First-principles data

Calculations on substitutional Sn neighboring substitutional N in Si (charge 0, spin 1/2, about C3v symmetry, nucleus: Si with 4 Si at 2.34 to 2.36 Å, 3.94 Å from the atom with the most spin, mean of 3 alike) with PBEsol on HSE06 geometries yield a spin-up minus spin-down electron count in the atom's Voronoi cell of 0.024 electrons.